| Crystal | Symmetry | Case | Theory | Remark | Result | experiment |
|---|---|---|---|---|---|---|
| trigonal Mg4SSe2Te | P3m1, no. 156 | - | r2SCAN | - | hole conductivity effective mass (directional harmonic mean) 0.532 mₑ | - |
| CuIn5Se8 | F-43m | - | LDA | - | calculated electronic band gap 0.00 eV | CuIn5Se8 (phase not stated): band gap = 1.32 eV (ordered vacancy compound) |
| ScCu2GaO4 | P-3m1 | +1.5% biaxial strain in the (0001) plane | r2SCAN | - | electron effective mass m* 0.49 mₑ | - |
| tetragonal GeHfO8SiTi | I-4m2, no. 119 | at 10 GPa | PBEsol | - | cell length a 6.365 Å; c 6.117 Å; density 6.098 g/cm3; mean nearest-neighbour distance 1.754 Å | - |
| rhombohedral F2H2InLi | R3m, no. 160 | - | HSE06@PBE | - | calculated electronic band gap 3.22 eV | - |
| PtTe | - | 2D slab | LDA | - | N(E) within ~0.2 eV of EF 0.606 states/eV per atom | - |
| trigonal Mo2SeTe7W2 | P3m1, no. 156 | -1% (0001) biaxial strain | optB88-vdW | - | E_strained − E_unstrained 2.573 meV atom⁻¹; half-trace of the in-plane stress tensor (compression negative) -1.584 GPa | - |
| orthorhombic B5P6Sc | Amm2, no. 38 | - | LDA | - | N(E) within ~0.4 eV of EF 0.253 states/eV per atom | - |
| TiTaSiGe | Pmmn | +2.4% biaxial strain in the (100) plane | r2SCAN | - | longest Si–X distance (X = first-shell neighbor) 3.042 Å; perpendicular strain ε⊥ along the (100) normal -2.046 % | - |
| orthorhombic NiPtSi2Ti2 | Pmn21, no. 31 | +0.75% (010) biaxial strain | PBEsol | - | N(E) within ~0.4 eV of EF 0.487 states/eV per atom; E_strained − E_unstrained 1.669 meV atom⁻¹; half-trace of the in-plane stress tensor (compression negative) 2.691 GPa | - |
| Se3Cl2 | P21/c | +2.4% uniaxial strain along [100] | LDA | - | atomic volume 23.9 Å^3/atom | - |
| monoclinic Ba4NbScSe8 | C2/m, no. 12 | - | PBE | doubtful: the gap is so narrow that the bands may be crossed or inverted | calculated electronic band gap 0.02 eV | - |
| trigonal LiNaNi4O6 | P-3m1, no. 164 | - | PBE | - | cell length a 2.950 Å; c 14.86 Å; density 5.347 g/cm3; mean nearest-neighbour distance 2.043 Å | - |
| trigonal MgO6Zn5 | P3m1, no. 156 | uniaxially strained by -1.5% along [1-100] | PBEsol | - | E_strained − E_unstrained 1.043 meV atom⁻¹; uniaxial tensile stress (negative in compression) -1.766 GPa | - |
| trigonal ordered CuCl0.5Br0.5 | P3m1, no. 156 | +0.8% (0001) biaxial strain | PBE | - | cell length a 3.975 Å; c 19.38 Å; density 4.555 g/cm3; mean nearest-neighbour distance 2.399 Å; d_min(Cu–first shell) 2.340 Å; longest Cu–X distance (X = first-shell neighbor) 2.500 Å | - |
| TeZn | - | - | PBE | doubtful | εs 12.1 | static permittivity = 10.4 (zincblende) |